Computed values

rev-vdW-DF2//r²SCAN+rVV10 run on Ge(111), with one H on each top Ge atom, etch step (*Ge)GeF3 + HF(g) + HF(g) → *GeH + GeF4(g) + HF(g) (HF breaking the last Ge-Ge back bond, with a second HF as the proton's relay; once the site has reacted with 2 HF), 1.25 nm² cell (remark: r2SCAN+rVV10 missed its lab check on barriers; may include the relief of strain in an etched pit; other bonds change too) finished: reverse activation barrier measured from an intermediate state = 0.85 eV
HSE06-D3(BJ)//r²SCAN+rVV10 with a ωB97M-V cluster correction run on α-cristobalite SiO₂(101) slab terminated by 4.9 single Si–OH groups per nm² of surface, etch step (*O)3SiBr + HF(g) + H2O(g) → (*O)3SiF + HBr(g) + H2O(g) (HF replacing Br, with H2O as the proton's relay), 1.63 nm² cell (remark: r2SCAN+rVV10 missed its lab check on barriers; a higher saddle may lie on the way; a lower path may exist; the saddle covers only part of the step) finished: ΔE‡_rev (adsorbed products → TS) = 1.33 eV